{"formula": "GeSi2", "sg": "Imm2", "case": "(010) surface, 5.9 Å film, hydrogen-capped", "xc": "HSE06@PBE", "ionization energy [eV]": 5.23}
{"formula": "Sb4Se3Te3", "sg": "C2/m", "case": "(010) surface, 6.2 Å film", "xc": "DFT-PBE", "ionization energy [eV]": 4.83}
{"formula": "ordered CdS₀.₅Se₀.₅", "sg": "P3m1", "case": "(112̄0) facet, 6.3 Å film", "xc": "HSE06@PBE", "ionization energy [eV]": 6.53}
{"formula": "Ta₂O₅", "sg": "Cmmm", "case": "(010) facet, 19.5 Å film", "xc": "DFT (r2SCAN)", "ionization energy [eV]": 5.87}
{"formula": "rock-salt AgCl", "sg": "Fm3̄m", "case": "(001) facet, 13.6 Å film", "xc": "DFT-PBEsol", "ionization energy [eV]": 5.33, "lab value": "AgCl (Fm-3m): ionisation energy = 6 eV (photoemission threshold)"}
{"formula": "CdCl2-type CdBr2", "sg": "R-3m", "case": "sheet, 1 layer", "xc": "MS2", "ionization energy [eV]": 7.47}
{"formula": "MgAs2O6", "sg": "P42/mnm", "case": "(100) surface, 6.7 Å film", "xc": "HSE06@PBE", "ionization energy [eV]": 9.73}
{"formula": "CsSbO2", "sg": "C2/c", "case": "(001) surface, 4.7 Å film", "xc": "BLYP+D3", "ionization energy [eV]": 3.74}
{"formula": "CdInAlO4", "sg": "R3m", "case": "(11-20) surface, 5.0 Å film", "xc": "DFT-PBEsol", "ionization energy [eV]": 5.69}
{"formula": "Cu₃In₂AlO₆", "case": "film with its surfaces parallel to the (100) planes, about 14 Å thick (on the ordered crystal's own axes)", "xc": "hybrid DFT (HSE06)", "ionization energy [eV]": 6.53}
{"formula": "ordered AlAs₀.₅P₀.₅", "sg": "P3m1", "case": "(112̄0) facet, 3.9 Å film", "xc": "HSE06@PBE", "ionization energy [eV]": 6.29}
{"formula": "CuPt-ordered In₀.₅Ga₀.₅Sb", "sg": "R3m", "case": "(112̄0) facet, 6.7 Å film", "xc": "DFT-PBE", "ionization energy [eV]": 4.55}
{"formula": "BiSbTeSe₂", "case": "two-dimensional crystal", "xc": "DFT (r2SCAN)", "remark": "doubtful", "ionization energy [eV]": 5.53}
{"formula": "GaAlO3", "sg": "R3c", "case": "(11-20) surface, 4.9 Å film", "xc": "PBE+D3", "ionization energy [eV]": 6.76}
{"formula": "ZrS₂", "case": "two-dimensional crystal", "xc": "PW91", "ionization energy [eV]": 6.42}
{"formula": "C", "case": "P substituting for C in a sheet, 1 in 32", "xc": "HSE03", "ionization energy [eV]": 4.66}
{"formula": "In2PBi", "sg": "R3m", "case": "(11-20) surface, 6.6 Å film", "xc": "DFT-PBE", "ionization energy [eV]": 4.41}
{"formula": "AlSb", "sg": "F-43m", "case": "(110) surface, 13.1 Å film", "xc": "HSE06@PBE", "ionization energy [eV]": 5.12, "lab value": "ionisation energy = 5.22 eV (single crystal, (110) face, 2e+17 carriers per cm³, 300 K, p-type, photoemission threshold)"}
{"formula": "monoclinic Ga₂S₃", "sg": "Cc", "case": "(010) facet, 6.6 Å film", "xc": "HSE06@PBE", "ionization energy [eV]": 6.82}
{"formula": "ordered Zr₀.₅Ti₀.₅O₂", "sg": "P2₁/m", "case": "(010) facet, 7.2 Å film", "xc": "WC", "ionization energy [eV]": 6.94}
{"formula": "ordered In₀.₈Ga₀.₂P", "sg": "Imm2", "case": "(100) facet, 6.1 Å film", "xc": "DFT-PBEsol", "ionization energy [eV]": 5.25}
{"formula": "corundum-type Ga₂O₃", "case": "(0001) facet, 4.5 Å film", "xc": "DFT-PBE", "ionization energy [eV]": 6.25}
{"formula": "alpha-quartz SiO₂", "case": "(0001) facet, 9.2 Å film", "xc": "optB88-vdW", "ionization energy [eV]": 8.62, "lab value": "SiO2 (amorphous): ionisation energy = 9.4 eV"}
{"formula": "Ga2Al2PAs3", "sg": "R3m", "case": "(11-20) surface, 9.8 Å film", "xc": "DFT-PBEsol", "ionization energy [eV]": 5.09}
{"formula": "LaSO", "sg": "Cmce", "case": "(110) facet, 8.2 Å film", "xc": "DFT-PBE", "ionization energy [eV]": 3.79}
{"formula": "B₂Te₅", "sg": "I4/m", "case": "(100) facet, 11.5 Å film", "xc": "revPBE", "ionization energy [eV]": 4.98}
{"formula": "GaAlNAs", "sg": "P3m1", "case": "(112̄0) facet, 5.3 Å film", "xc": "DFT-PBEsol", "ionization energy [eV]": 5.03}
{"formula": "wurtzite ZnTe", "case": "(112̄0) facet, 8.6 Å film", "xc": "DFT (r2SCAN)", "ionization energy [eV]": 5.59, "lab value": "ZnTe (F-43m): ionisation energy = 5.79 eV"}
{"formula": "zinc-blende HgSe", "sg": "F4̄3m", "case": "(110) facet, 6.6 Å film", "xc": "PBE+D3(BJ)", "ionization energy [eV]": 5.29, "lab value": "HgSe (F-43m): ionisation energy = 5.8 eV (photoelectric threshold)"}
{"formula": "Li₃Bi", "sg": "P6₃/mmc", "case": "(0001) facet, 4.2 Å film", "xc": "DFT-PBEsol", "ionization energy [eV]": 2.98, "lab value": "Li3Bi (Fm-3m): ionisation energy = 3.6 eV (photoemissive threshold)"}
{"formula": "InAl₂As₃", "sg": "P3m1", "case": "(112̄0) facet, 8.2 Å film", "xc": "HSE06@PBE", "ionization energy [eV]": 5.60}
{"formula": "BN", "case": "Ge on the B site in a sheet, 1 in 16", "xc": "HSE06@PBE", "remark": "doubtful", "ionization energy [eV]": 5.79}